DFT results

Formula, Symmetry, Case, Functional, Magnetization M [μB/atom]
ReWSe₄, P6̄m2, -, PBE+D3(BJ), 0.07
AlNi, P4/mmm, cell parameters taken from TiAl, PBE, 0.00